{"formula": "LaPdGaAl", "sg": "#160", "xc": "PET-OMAD-S (machine-learned potential)", "shear modulus (Hill average) [GPa]": 29.53, "Young's modulus (Hill average) [GPa]": 79.07, "elastic constant C11 [GPa]": 145.7, "elastic constant C12 [GPa]": 75.19, "elastic constant C13 [GPa]": 51.41, "elastic constant C33 [GPa]": 105.8}